DFT results

WNi$_{4}$ intermetallic (space group I4/m) | DFT (r2SCAN) | formation energy from the elements: -0.1 eV atom⁻¹
barium lanthanum tantalum oxide Ba$_{2}$LaTaO$_{6}$ (space group C2/m) | DFT (r2SCAN) | formation energy from the elements: -3.4 eV atom⁻¹
Mn$_{2}$Co$_{3}$Al intermetallic (space group P$\bar{3}$m1) | DFT (r2SCAN) | formation energy from the elements: -0.3 eV atom⁻¹
GeSc$_{3}$Se$_{2}$ (space group Immm) | DFT (r2SCAN) | formation energy from the elements: -1.6 eV atom⁻¹
thortveitite-type In2Ge2O7 (space group C2/m) | PBE0 | formation energy from the elements: -1.7 eV atom⁻¹
titanium niobium oxide TiNb$_{3}$O$_{6}$ (space group R$\bar{3}$) | DFT (r2SCAN) | formation energy from the elements: -2.8 eV atom⁻¹
lead zirconium oxide PbZrO$_{3}$ (space group Imm2), ISPIN = 1 | hybrid DFT (HSE06) | formation energy from the elements: -2.5 eV atom⁻¹
rubidium hafnium fluoride Rb$_{2}$HfF$_{6}$ (space group P$\bar{3}$m1) | DFT (r2SCAN) | formation energy from the elements: -3.7 eV atom⁻¹
InSbSe (space group Pbam) | r²SCANh | formation energy from the elements: -0.5 eV atom⁻¹
α-B$_{2}$O$_{3}$ (space group P3$_{1}$21) | DFT (r2SCAN) | formation energy from the elements: -2.5 eV atom⁻¹; vs observed: formation enthalpy -1272 kJ/mol (hexagonal)
Cd$_{2}$GeO$_{4}$ (space group R$\bar{3}$) | DFT (r2SCAN) | formation energy from the elements: -1.5 eV atom⁻¹
Zr2Al3C4 (space group P63/mmc), no spin | DFT (r2SCAN) | formation energy from the elements: -0.6 eV atom⁻¹
Sc$_{2}$PdAg intermetallic (space group P4/mmm) | DFT (r2SCAN) | formation energy from the elements: -0.6 eV atom⁻¹
calcium zinc oxide Ca$_{3}$ZnO (space group Imma) | r²SCAN+rVV10 | formation energy from the elements: -1.4 eV atom⁻¹
C$_{27}$NiSi$_{26}$ (space group F$\bar{4}$3m) | DFT (r2SCAN) | formation energy from the elements: -0.2 eV atom⁻¹
monoclinic LiVO3 (space group C2/c) | DFT (r2SCAN) | formation energy from the elements: -2.5 eV atom⁻¹